Calculated properties

Li6NICl2 (space group #12) | r2SCAN | mean Bader charge (Li) 0.88 e | mean Bader charge (N) -2.49 e | mean Bader charge (I) -0.91 e | mean Bader charge (Cl) -0.95 e
ZnTiSb2O6 (space group P1) | r2SCAN | mean Bader charge (Zn) 1.38 e | mean Bader charge (Ti) 2.26 e | mean Bader charge (Sb) 1.97 e | mean Bader charge (O) -1.26 e
In2CrPuO8 (space group Cmmm) | r2SCAN+U | mean Bader charge (In) 2.02 e | mean Bader charge (Cr) 2.11 e | mean Bader charge (Pu) 2.69 e | mean Bader charge (O) -1.11 e
PtInGa2 (space group #63) | r2SCAN | mean Bader charge (Pt) -1.37 e | mean Bader charge (In) 0.73 e | mean Bader charge (Ga) 0.32 e
Sc5Mg2Pd2Ag (space group #127) | r2SCAN | mean Bader charge (Sc) 1.36 e | mean Bader charge (Mg) 0.61 e | mean Bader charge (Pd) -2.89 e | mean Bader charge (Ag) -2.26 e
NdZnSn (space group #194) | r2SCAN | mean Bader charge (Nd) 1.45 e | mean Bader charge (Zn) -0.38 e | mean Bader charge (Sn) -1.07 e
Nb2PdAl (space group #123) | r2SCAN | mean Bader charge (Nb) 0.48 e | mean Bader charge (Pd) -1.66 e | mean Bader charge (Al) 0.71 e
Y3CoGe7 (space group #38) | r2SCAN | mean Bader charge (Y) 1.63 e | mean Bader charge (Co) -0.57 e | mean Bader charge (Ge) -0.62 e
LiGaF4 (space group Cmmm) | r2SCAN | mean Bader charge (Li) 0.92 e | mean Bader charge (Ga) 2.20 e | mean Bader charge (F) -0.78 e
Eu2Pt3Si5 (space group #72) | r2SCAN | mean Bader charge (Eu) 1.40 e | mean Bader charge (Pt) -1.67 e | mean Bader charge (Si) 0.44 e
CsK2GaSb2 (space group #72) | r2SCAN+rVV10 | mean Bader charge (Cs) 0.67 e | mean Bader charge (K) 0.75 e | mean Bader charge (Ga) 0.24 e | mean Bader charge (Sb) -1.21 e
La2SnCl2 (space group P-3m1) | r2SCAN+rVV10 | mean Bader charge (La) 1.71 e | mean Bader charge (Sn) -1.79 e | mean Bader charge (Cl) -0.81 e